orthorhombic Sc₄In₂AsTe (Cmmm); PET-OMat-S (machine-learned potential); K_0: 57 GPa
V6PtSi (Pm-3); DFT (LDA); K_0: 238 GPa
orthorhombic NaKAuAs (Ama2); HSEsol+SOC; K_0: 28 GPa
hexagonal TaRh₅ (P6̄2m); PET-MAD-S 1.6 (machine-learned potential); K_0: 249 GPa
tetragonal TiZn₂Sn (P4/mmm); DFT-PBEsol; K_0: 107 GPa
tetragonal Mn₂GaGe (I4mm); DFT-PBEsol; K_0: 166 GPa
Hg4ZnS4Te (Imm2); PET-MAD-S 1.6 (machine-learned potential); K_0: 54 GPa
orthorhombic Zn₅S₃SeTe (Imm2); Stillinger-Weber (force field); K_0: 89 GPa
K2AlF6 (P-3m1); DFT-r2SCAN; K_0: 37 GPa
cubic Ta₃Mo₅ (Im3̄m); DFT-r2SCAN; K_0: 250 GPa
Hf3TiIn (Imm2); DFT-PBEsol; K_0: 112 GPa
trigonal Ag₂HfP₂ (P3̄m1); DFT-HSE06; K_0: 106 GPa